Computed values

Vanadium at the tin position in rock-salt tin(II) telluride (1 in 16) was studied in PBEsol+DMFT, where its largest lasting moment of a d shell in the paramagnet equals 3.206 μB and its largest instantaneous moment of a d shell equals 3.363 μB.
Within DFT (LDA), neutral manganese on the chromium site (Mn_Cr) in a sheet of MnCr2O8 (33-atom cell) (remark: doubtful) is found to have a work function of 7.73 eV.
Pt substituting for Pd (next to 6 Cu and 8 Pd) in Pd7Cu4Ga [P-3m1] (1 in 21) was studied in r2SCAN+SOC (remark: doubtful: the average over energy may be far from the value at the Fermi level itself, and can even change the other way), where its density of states within about 0.4 eV of the Fermi level equals 0.583 states/eV per atom.
a TaCo2Al5(100) slab [I4/mmm] (9.7 Å film) was studied in r2SCAN+rVV10, where its net magnetic moment equals 0.14 μB per atom.
Manganese at the boron position (Mn_B) in chalcopyrite CuBSe2 (1 in 10) was studied in DFT-r2SCAN, where its net spin moment of the cell equals 4.058 μB and its largest spin moment on one atom equals 4.091 μB.
CaVGe3 [P6_3/mmc] was studied in SevenNet-0 (machine-learned potential), where its volume equals 19.4 Å³ per atom.
Nickel at the copper position (Ni_Cu) in YCuBC [P4/nmm] (1 in 8) was studied in DFT (LDA), where its density of states within about 0.4 eV of the Fermi level equals 0.302 states/eV per atom.
A neutral tin self-interstitial (Sn_i) in ZnIn2SnO6 [R3] (40-atom cell) was studied in DFT-HSE06, where its computed widest gap near the Fermi level equals 1.334 eV and its computed gap between filled and empty levels equals 1.085 eV.